{"compound": "V", "space_group": "Im-3m", "system": "B trapped at a vacancy, B next to 14 V, including the vacancy's formation, B taken from B2H6 with release of H2", "method": "PBEsol on rescaled r2SCAN geometries", "remark": "not checked against measurements; run without spin, though r2SCAN would give the crystal moments", "solution energy without ZPE correction [eV]": 0.32, "ΔE_sol (with r2SCAN ZPE correction) [eV]": -0.07}
{"compound": "iridium", "space_group": "Fm-3m", "system": "random distribution of As on the Ir sublattice, 12.0 per 100 lattice sites", "method": "DFT-PBEsol", "typical As–As nearest-neighbor distance [Å]": 3.02, "typical nearest-neighbor distance from As to Ir [Å]": 2.56, "typical Ir–Ir nearest-neighbor distance [Å]": 2.68}
{"compound": "Mo–O bond cleavage in MoO2(OH)-OMoO2OH (a cluster model of MoO3) by Cl⁻ in aqueous solution", "system": "3 further explicit waters, etchant at 1 mol/L, a path on which the metal first binds the new group", "method": "ωB97M-V/C-PCM//B3LYP-D4", "remark": "this method missed its lab check; the change with temperature is unreliable; the vibrations don't confirm a saddle; the metal has fewer neighbors than in many solids, so may react far more easily than its film; the metal may hold too few waters; ωB97M-V's barriers on metals are below measured ones; forms with a further bridge, which can be much lower, were left out", "per-bond log10 TST rate (rate in s⁻¹) for 1 M etchant at T = 80 °C": 4.6}
{"compound": "aqueous Sc-O scission with HF2⁻ as the etching species (ScF2(H2O)-OSc(OH)2(H2O) cluster for Sc2O3)", "system": "3 further explicit waters, etchant at 1 mol/L, a path on which the metal first binds the new group", "method": "LC-ωPBE-D3(BJ)/SMD//B3LYP-D4", "remark": "this method missed its lab check; the metal has fewer neighbors than in many solids, so may react far more easily than its film; the metal may hold too few waters; ωB97M-V's barriers on metals are below measured ones; forms with a further bridge, which can be much lower, were left out", "ΔG‡(25 °C, largest rise from reactants or any earlier minimum) [kJ/mol]": 35.4, "per-bond log10 TST rate (rate in s⁻¹) for 1 M etchant at T = 25 °C": 6.6}
{"compound": "amorphous indium zinc oxide with an atomic In:Zn ratio of 5:1", "system": "O atom (bonded to 4 In; 3.12 Å from the defect) at an O vacancy (charge 0; the missing O was bonded to 1 In and 2 Zn; nearest metals Zn at 1.6 Å, Zn at 1.6 Å, In at 1.8 Å, In at 3.1 Å and In at 3.6 Å)", "method": "DFT (r2SCAN)", "remark": "not checked against measurements; a learned potential made the glass; with the core hole its sign may differ", "O 1s binding energy shift in the initial-state approximation, relative to the O mean in the pristine film [eV]": 0.32, "initial-state O 1s core-level binding energy shift relative to the same atom in the defect-free structure [eV]": 0.00}
{"compound": "the gas-phase protolysis SiHCl3 + HBr → SiHBrCl2 + HCl", "method": "ωB97X-D3(BJ)", "reacting Si-Cl bond length in reactant 1 [Å]": 2.03, "BO_Mayer(Si–Cl) of the reacting bond in reactant 1": 1.22, "atomic charge of Si in the first reactant from Hirshfeld population analysis [e]": 0.35, "H–Br bond length (reacting bond, second reactant) [Å]": 1.42, "Mayer bond order of the reacting H-Br bond in the second reactant": 0.99}
{"compound": "hydroxylated monoclinic ZrO2(-111), with 4.5 bridging OH per nm²", "system": "O atom (bonded to C and Al, and to Zr of the surface) of intact adsorbed AlMe2(OiPr), coverage 0.75 per nm²", "method": "r2SCAN ΔSCF on r2SCAN+rVV10 geometries", "remark": "its lab check passed, but had no case like this; a bond of the surface opens", "O 1s core ionization energy (relative to the vacuum level of the surface with no adsorbate, calibrated using one experimental peak) [eV]": 536.17, "O 1s relative binding energy (substrate line set to zero) [eV]": 1.51, "O 1s CLS in the initial-state approximation, relative to the substrate peak [eV]": 0.59, "final-state (screening) contribution to the O 1s binding energy shift from the substrate line [eV]": 0.92}
{"compound": "monoclinic (P21/c) ZrO2 with Ba on 3.12% of the cation sites and Mo on 3.12% of the cation sites", "system": "stress-free, one quasi-random Zr30BaMoO64 cell", "method": "r2SCAN+rVV10", "remark": "not checked against measurements", "minimum pseudocubic lattice parameter [Å]": 5.143, "intermediate pseudocubic lattice parameter [Å]": 5.254, "longest cell edge in the pseudocubic setting [Å]": 5.273}
{"compound": "amorphous InGaZnO_x (In/Ga/Zn molar ratio 4/2/3)", "system": "O atom (bonded to 1 In, 1 Ga and 1 Zn; 3.29 Å from the defect) at an O vacancy (charge 0; the missing O was bonded to 2 In and 1 Zn; nearest metals In at 1.8 Å, Zn at 2.0 Å, In at 2.1 Å, In at 3.5 Å and Ga at 3.5 Å)", "method": "DFT (r2SCAN)", "remark": "not checked against measurements; a learned potential made the glass; with the core hole its sign may differ", "O 1s binding energy shift in the initial-state approximation, relative to the O mean in the pristine film [eV]": -0.19, "initial-state O 1s core-level binding energy shift relative to the same atom in the defect-free structure [eV]": 0.06}
{"compound": "pristine Ru(0001) slab", "system": "band of the rock of CH3 bonded to N (mixed with the antisymmetric N-C stretch of CH3 bonded to N; the 3rd highest in wavenumber of 3 such; 2 modes per cell) at the reacting site after the step SiMe3* → SiMe2* + Me* (earlier: SiMe3(NMe2) dissociates at its bond to NMe2), 1.0 nm² cell", "method": "r2SCAN+rVV10", "remark": "not checked against measurements; the product may have lower forms", "infrared intensity per cell for polarization perpendicular to the surface [km/mol]": 0.0}
{"compound": "amorphous InGaZnO_x (In/Ga/Zn molar ratio 2/1/2)", "system": "Zn atom (bonded to 4 O at 1.89 to 2.06 Å), defect-free, quenched sample 5", "method": "LAK on r2SCAN geometries", "remark": "such values missed their lab check; a learned potential made the glass", "⁶⁷Zn quadrupole coupling C_Q (eQV_zz/h) [MHz]": -24.6}
{"compound": "gaseous SnH2Br2", "system": "name: dibromodihydridotin", "method": "binary-encounter-Bethe (BEB) theory on G0W0 levels//ωB97X-D3(BJ)", "remark": "not checked against measurements", "100 eV total electron ionisation (EI) cross-section [Å²]": 12.2, "200 eV total electron ionisation (EI) cross-section [Å²]": 8.92, "500 eV total electron ionisation (EI) cross-section [Å²]": 4.91, "1000 eV total electron ionisation (EI) cross-section [Å²]": 2.90}
{"compound": "non-crystalline Al2O3 carrying 7.2 OH per nm² of surface", "system": "C atom (in a molecule with no bond to the surface; bonded to 2 H and 2 C; one of 2 alike) of intact adsorbed (benzene)(1,3-cyclohexadiene)ruthenium, coverage 0.90 per nm²", "method": "HSE06 ΔSCF on r2SCAN+rVV10 geometries", "remark": "its lab check passed, but had no case like this; one small patch, and a learned potential made the glass; the surface is metastable, as it has a lower form", "C 1s core ionization energy (relative to the vacuum level of the surface with no adsorbate, calibrated using one experimental peak) [eV]": 289.28}
{"compound": "•Ga≡As3 defect near the Al2O3/In0.5Ga0.5As(110) interface", "system": "1.2 Å into the In0.5Ga0.5As from interface 1, the upper (110) face of In0.5Ga0.5As against Al2O3, total charge 0, reaction: Ga-H → bare Ga + H on a nearby anion", "method": "HISS", "remark": "one path at one site in one model; not checked against measurements", "ΔE‡ (forward) [eV]": 2.83, "activation energy of the reverse reaction [eV]": 1.04, "total-energy change from initial to final state [eV]": 1.78}
{"compound": "gaseous Si(OH)(OEt)3", "system": "name: triethoxy(hydroxy)silane", "method": "binary-encounter-Bethe (BEB) theory on Hartree-Fock orbitals with an ωB97M-V threshold", "remark": "this method missed its lab check", "σ_max (total electron-impact ionization) [Å²]": 23.8}
{"compound": "hafnium zirconate", "space_group": "Pc", "system": "Ga–W complex (Ga_Hf–W_Hf), polar orthorhombic phase, Hf and Zr in alternate (001) planes, charge 0, spin 1/2, about C1 symmetry, nucleus: Hf with 7 O at 2.02 to 2.27 Å, 3.77 Å from the atom with the most spin", "method": "hybrid DFT (HSE06)", "net spin within the atom's Voronoi cell [electrons]": 0.003, "d-orbital spin population in the atom's PAW sphere [electrons]": 0.002}